Simulation summary

According to r2SCAN, Ca9In3O2 in P-3m1 has a volume of 25.7 Å3/atom. At the r2SCAN level, a Tb5AsSe5(20-1) slab in C2/m shows a surface formation energy of 0.62 J m-2. According to r2SCAN, a Zn3Mo2O9(10-2) slab in P21/m has a surface formation energy of 0.47 J m-2. At the r2SCAN+rVV10 level, Pb3Sn in P-4m2 shows a calculated density of 7.78 g cm⁻³, a formation energy ΔEcp relative to the most competing phases of 207 meV/atom, an energy of cohesion of 2.99 eV atom⁻¹ and a Fermi-level density of states of 0.19 per eV per atom. According to r2SCAN+rVV10, for one domain at 0 K, HgZn3Te4 in Pmn21 has a magnitude of d33 along [001] of 0.1 pC/N. According to HSE06, scandium pyrosilicate in P21/c has a computed smallest direct band-gap energy Eg,dir of 6.89 eV. At the r2SCAN level, AlGeSe in R-3m shows a K0 of 27 GPa. According to Boltzmann equation in PET-MAD, on a structure that the potential relaxed and DFT didn't, Zn3BeSe4 in I-42m (temperature: 300) has an orientationally averaged κph at T = 300 K from the BTE with MLIP force constants of 16.54 W/m·K, a highest principal lattice thermal conductivity at 300 K from the Peierls–Boltzmann equation with a machine-learned force field of 17.06 W/m·K, a smallest principal value of the MLIP-based BTE lattice thermal conductivity tensor at 300 K of 15.51 W/m·K, a κph anisotropy ratio (max/min, 300 K, MLFF + BTE) of 1.10, an isotopically pure mean κL at 300 K (MLIP, BTE) of 17.72 W/m·K and a MLIP-predicted mean relative line width of the phonon modes at 300 K from the Peierls-Boltzmann equation of 0.63 %.